Simulation summary

compound & system & functional & result \\
\hline
H2(ads) on H-precovered Ru(0001) with an H areal density of 7.9 × 10^14 cm⁻² & 1.02 nm² cell & rev-vdW-DF2 & shortest adsorbate-to-substrate H–Ru bond distance 1.75 Å; hydrogen–hydrogen bond length in the adsorbate 0.90 Å \\
SiMe4 adsorbed on bare RuAl(110) & coverage 1.00 per nm², intact & r2SCAN+rVV10 & shortest H(adsorbate)-Ru(surface) bond length 2.06 Å; largest C-H bond length change upon adsorption 0.029 Å \\